compound & symmetry & functional & electron effective mass along b [m₀] & m$_{e}$*[001] [m₀] & electron effective mass perpendicular to the bc plane [m₀] \\
\hline
K$_{2}$PdBr$_{4}$F$_{2}$ & C2/m, No. 12 & r2SCAN+rVV10 & 0.45 & 0.54 & 14 \\